{"compound": "cubic In7AlAs8", "space_group": "F-43m, no. 216", "method": "G₀W₀@r2SCAN, with spin-orbit coupling where it matters, at 300 K", "hole DOS effective mass (G0W0) [mₑ]": 0.76}
{"compound": "cubic Ti8N7", "space_group": "Fm-3m, no. 225", "method": "r2SCAN meta-GGA", "magnetic moment per atom [μ_B/atom]": 0.0}
{"compound": "CrTi3Te6", "space_group": "C2/m", "system": "(11-1) surface", "method": "r2SCAN meta-GGA", "surface energy [J m-2]": 0.4}
{"compound": "hexagonal Zr4SiC3", "space_group": "P63/mmc, no. 194", "system": "compare: mixture", "method": "DFT (PBEsol)", "PBEsol equilibrium volume [Å^3/atom]": 14.31, "E_f (PBEsol) [eV per atom]": -0.905}
{"compound": "orthorhombic Al2Te2Se", "space_group": "Imm2, no. 44", "method": "r2SCAN+rVV10", "enthalpy of formation [eV per atom]": -0.7}
{"compound": "Sr7In3N2", "space_group": "Cmmm", "system": "(100) surface", "method": "r2SCAN meta-GGA", "work function φ [eV]": 2.8}
{"compound": "trigonal K2SnAs2S6", "space_group": "P-3, no. 147", "method": "r2SCAN+rVV10", "indirect-exciton binding energy E_b with phonon screening included [eV]": 0.1146, "binding energy of the lowest excitonic state corrected for screening by lattice polarisation [eV]": 0.1146, "radius a_X of the lowest-lying exciton (lattice polarisation included) [Å]": 7.4, "phonon energy ħω below which 90% of the lattice screening arises [meV]": 45, "relative drop in exciton E_b due to ionic polarisation (lowest state, direct or indirect) [%]": 41}
{"compound": "stannite-type CuZn2InSe4", "system": "temperature: 600, bands: hse06, carriers: holes, doping: 19", "method": "r2SCAN's bands fitted to HSE06's (with spin-orbit coupling)", "energy gap E_g of the band structure used, at the HSE06+SOC level [eV]": 1.37}
{"compound": "hexagonal MgTlIn", "space_group": "P-62m, no. 189", "method": "r2SCAN, with independent particles", "extinction coefficient κ of the film at a wavelength of 193 nm": 1.62, "refractive index n of the film at 193 nm": 0.25}
{"compound": "ThCr2Si2-type LaCo2P2", "space_group": "I4/mmm, no. 139", "method": "r2SCAN meta-GGA", "mass per unit volume [g/cc]": 6.65, "energy relative to competing phases [meV atom⁻¹]": -8, "energy of cohesion [eV per atom]": 5.03, "density of states at the Fermi level [per eV per atom]": 0.58}
{"compound": "cubic CaFe3Ti4O12", "space_group": "Im-3, no. 204", "method": "r2SCAN+U", "mass per unit volume [g/cc]": 4.69, "energy relative to competing phases [meV atom⁻¹]": 29}
{"compound": "trigonal tungsten sulfide selenide", "space_group": "P-3m1, no. 164", "method": "AMSET without the carriers' screening of phonons (r2SCAN's bands fitted to HSE06's, with spin-orbit coupling)", "AMSET-predicted Seebeck coefficient α at 900 K for 10¹⁹ cm⁻³ electron doping [uV/K]": -554, "electron POP scattering rate at 900 K (undoped crystal) [per ps]": 4.6, "POP share of the total electron scattering rate at 900 K (pure crystal) [%]": 35}
{"compound": "cubic Cd3BeSe4", "space_group": "P-43m, no. 215", "method": "a model fitted to full electron-phonon transport (PBEsol, on bands fitted to HSE06's, with spin-orbit coupling)", "maximum p-type power factor (direction-averaged, from a model fitted to full matrix elements) [μW/(cm K²)]": 9.9}
{"compound": "orthorhombic Zr6Tc5Au", "space_group": "Immm, no. 71", "system": "(011) slab", "method": "r2SCAN meta-GGA", "surface energy [J m-2]": 2.3}
{"compound": "Sc6Ni2Cd", "space_group": "Immm", "method": "r2SCAN meta-GGA", "shear modulus G [GPa]": 24, "Young's modulus [GPa]": 64}
{"compound": "hexagonal barium aluminum oxide", "space_group": "P63, no. 173", "method": "r2SCAN meta-GGA", "magnetic moment per atom [μ_B/atom]": 0.0}